P in place of one Mo atom 3.1 Å below the Si-terminated tetragonal MoSi2(112) surface | rev-vdW-DF2 (remark: metastable, as a structure with a displaced host atom lies lower) | height of P above the clean surface's top atoms -3.33 Å | displacement of P from the lattice site 0.70 Å | distance from P to the nearest Si 2.24 Å | distance from P to the nearest Mo 2.61 Å | Bader charge of P -1.07 e | largest displacement of a host atom 0.70 Å
atomic P on the Si-terminated CoSi2(111) surface, 2.0 P atoms/nm², most stable site | rev-vdW-DF2 | height of P above the clean surface's top atoms 1.36 Å | distance from P to the nearest Co 2.30 Å | distance from P to the nearest Si 2.43 Å | Bader charge of P -0.65 e